DFT results

Task: estimate the r²SCAN result for Ge_Si–Fᵢ in diamond cubic Si (#227) (charge +1, C1 but nearly Cs symmetry, atom: the defect's F, with 2 Si as neighbours).
Answer: Si–F–Si bond angle 173 deg